DFT results

AlN(0001) with θ(NH2) = 0.75 and θ(NH3) = 0.25 per top-layer Al atom, reaction N-H* + HfCp(NMe2)3 → N-Hf(NMe2)3* + CpH (HfCp(NMe2)3 = (cyclopentadienyl)tris(dimethylamido)hafnium), lateral cell area: 1.00 nm² | ωB97M-V//r2SCAN+rVV10 (remark: not checked against measurements; the polar slab has an unscreened field) | reaction energy from the separated reactants to the separated products, with the surface annealed: 0.32 eV
hydroxylated monoclinic ZrO2(-111) with 4.5 bridging OH nm⁻², acetic acid adsorbed, lateral cell area: 1.33 nm² | transition-state theory on rev-vdW-DF2//r2SCAN+rVV10 (remark: not checked against measurements; includes a rearrangement of the surface) | activation energy of non-dissociative desorption at 250 °C (Arrhenius): 1.33 eV | log10[k_des,mol (s⁻¹)] at 150 °C: 1.2 | log10[k_des,mol (s⁻¹)] at 250 °C: 4.2 | log10[k_des,mol (s⁻¹)] at 350 °C: 6.3 | log10[k_des,mol (s⁻¹)] at 450 °C: 7.7
Fe_Ti–V_O pair at a (100)-oriented 180° domain wall of tetragonal PbTiO3, pseudomorphic to SrTiO3 in a and b, two-site defect carrying charge +1 at (0.5, 0.5, 0.5) and (0.5, 0.5, 0) in the high-symmetry nonpolar cell, 1 per 65 Å² of DW, motion in the flat-wall approximation | r2SCAN on r2SCAN+rVV10 geometries (remark: not checked against measurements) | domain-wall propagation barrier in the absence of the defect, at equal wall area: 0.330 eV
polar orthorhombic (Pca21) ZrO2 with Gd on 12.5% of the cation sites and F on 6.25% of the anion sites, stress-free, one quasi-random Zr28Gd4O60F4 cell, single domain, axis 1 the long one and 3 along the polarization as counted from fluorite | r2SCAN+rVV10 | clamped-ion piezoelectric stress constant e33: 0.57 C/m² | internal-strain term of e33: -1.99 C/m² | clamped-ion component C33 of the elastic tensor: 400 GPa
H-terminated Si(100)-(2×1) (one H per dimer atom), band of the bend of SiH bonded to three Si (mixed with the symmetric Si-C stretch of CH3 bonded to Si; 3 modes per cell) at the reacting site after the step Si-H* + SiMe3Cl → Si-SiMe3* + HCl, lateral cell size 1.2 nm² | r2SCAN+rVV10 (remark: the product may have lower forms) | harmonic freq. (intensity-weighted avg.): 612 cm⁻¹ | harmonic frequency with H replaced by D: 467 cm⁻¹
clean Mo(110) surface, Cl atom (bonded to Ti, and to 3 Mo of the surface; one of 2 alike) of intact adsorbed TiCl4, coverage = 0.89/nm2 | r2SCAN on r2SCAN+rVV10 geometries (remark: partly dissociated, with a bond stretched by over 18%; at best metastable, as a reacted form is lower) | ground-state QTAIM charge of Cl: -0.69 e | Cl Bader charge (core-hole state, incl. hole charge): -0.13 e | extra electrons in the adsorbate's Bader volumes with the core hole relative to the ground state (overestimate of charge transfer): 0.57
tetragonal (P42/nmc) HfO2 with Y on 12.5% of the cation sites and Nb on 12.5% of the cation sites, stress-free, one quasi-random Hf24Y4Nb4O64 cell | DFT (r2SCAN) (remark: not checked against measurements) | short lattice constant of the pseudocubic cell: 5.095 Å | pseudocubic lattice parameter bpc, with apc ≤ bpc ≤ cpc: 5.109 Å | long-axis lattice parameter of the pseudocubic cell: 5.199 Å
the gas-phase ligand exchange Al(CH3CH(CH3)O)(CH3)2 + BH3 → AlH(CH3)2 + BH2OCH(CH3)2 | collision theory for hard spheres 5 Å across (remark: not checked against measurements; no saddle was found, and the real rate may be far lower; the pair may be trapped as a complex) | log10 of an upper limit on the rate constant (cm³ molecule⁻¹ s⁻¹) at 100 °C in the high-pressure limit: -9.2 | log10 of an upper limit on the rate constant (cm³ molecule⁻¹ s⁻¹) at 200 °C in the high-pressure limit: -9.2 | log10 of an upper limit on the rate constant (cm³ molecule⁻¹ s⁻¹) at 300 °C in the high-pressure limit: -9.1 | log10 of an upper limit on the rate constant (cm³ molecule⁻¹ s⁻¹) at 400 °C in the high-pressure limit: -9.1
diamond-cubic Ge (Fd-3m), interstitial Au, in the growth that favours it most, with chemical potentials relative to the elements of 0 eV for Au | r2SCAN with HSE06 band edges (remark: an unsure finite-size correction; a lower state may be missing; the guest may have taken a host atom's site; not checked against measurements) | charge-state -1 formation energy (EF at the VB maximum): 3.58 eV
the reaction CoH* + H* → Co* + H2* on Si-terminated CoSi2(111) | rev-vdW-DF2 (remark: this method puts whole depositions too far uphill) | reaction energy at infinite separation of the adsorbed species: 0.52 eV
single Y atom on freestanding GaS monolayer with one S vacancy in the top S layer | rev-vdW-DF2 on r2SCAN+rVV10 geometries (remark: the same calculation in r2SCAN+rVV10 missed its lab check; may not be converged; the highest hop lies on one face, not in the crossing) | energy at the penetration transition state, referenced to the free atom: -2.80 eV | energy of the penetration transition state referenced to the adatom on the pristine sheet: -1.06 eV
non-crystalline Al2O3 with 7.2 surface OH groups per square nanometer, HfCl4 adsorbed on a full inhibitor layer of aniline (bound by aniline + OH* → C6H6N* + H2O; 4.5 per nm²), less one molecule per cell,, 1.11 nm² slab cell, gas phase at 10 Pa | transition-state theory on r2SCAN+rVV10 (remark: not checked against measurements; one patch of a glass that a learned potential made; the slab has a lower form; with estimated vibrations) | log10 θeq of the intact molecule at 250 °C, neglecting reactions: -0.1
non-crystalline In–Ga–Zn oxide with [In]:[Ga]:[Zn] = 1:3:2, Ga atom (bonded to 4 O; 3.08 Å from the defect) at an O vacancy holding one H (charge -1; as H on metal; the missing O was bonded to 2 Ga and 1 Zn; nearest metals Zn at 1.9 Å, Ga at 2.0 Å, Ga at 2.7 Å, Ga at 3.2 Å and In at 3.4 Å) | DFT (r2SCAN) (remark: not checked against measurements; a learned potential made the glass; metals trap two of the electrons, and in HSE06 such forms are almost never as stable as charge +1; without the cell's charged background, about 0.2 eV higher per unit of positive charge; with the core hole its sign may differ) | ΔEB(Ga 1s, initial state) with respect to the pristine-film Ga average: -0.05 eV | initial-state Ga 1s core-level shift (CLS) from the same atom's binding energy in the pristine structure: 0.04 eV
gas-phase reaction PtO2 → Pt + O2 | transition-state theory on r2SCAN-D4//PBE0-D3(BJ) with Lindemann falloff (remark: the same calculation in ωB97M-V missed its lab check on main-group rates) | log₁₀ of the unimolecular rate constant k_uni (s⁻¹) at 300 °C in 100 Pa of N2: -25.1
non-crystalline GeS2, one H2 molecule, lowest-energy interstitial site of one cell, centre 3.12 Å from the nearest pristine host atom, shortest contact with the host H···S 2.98 Å | r2SCAN+rVV10 (remark: not checked against measurements; a learned potential made the glass) | dissolution energy (referenced to the free gas, negative if favorable): -0.10 eV | change in zero-point energy on dissolution: 0.07 eV
NiSi2 (#225), freestanding 1.79-nm-thick (100)-oriented thin film, 13 atomic layers, symmetric Si termination | DFT (r2SCAN) | separation of atomic planes 1 and 2 from the top after relaxation: 1.504 Å | separation of atomic planes 2 and 3 from the top after relaxation: 1.249 Å | separation of atomic planes 3 and 4 from the top after relaxation: 1.360 Å